Calculated properties

compound	system	theory	remark	min. optical phonon freq. at Γ (48 atoms/cell, no NAC) [cm-1]	maximum zone-center optical frequency ω_max for the 48-atom cell excluding LO-TO splitting [cm-1]
anatase TiO2 with 1 Dy for Ti and 1 F for O in 16 formula units	lowest arrangement found, stress-free, space group Pm	GGA-PBEsol	not checked against measurements; functionals give different space groups	54	824